First-principles data

- CoBa₄O₅ (P4/nmm, No. 129): r²SCAN maximum local moment m_max 2.37 μB, saturation magnetic polarisation J_s 0.00 T
- Al₆Ga₂Fe₄Gd (Immm, No. 71): r²SCAN maximum local moment m_max 7.18 μB, saturation magnetic polarisation J_s 0.01 T, abs(P(E_F)) 45 %, energy of the lowest non-ferromagnetic order relative to the ferromagnetic state -15.5 meV per magnetic atom
- WLi₂O₄ (I-42d, No. 122): HSE magnetic moment per atom 0.0 Bohr magnetons per atom
- TlMgBr3 (R-3): HSE calculated E_gap 4.1 eV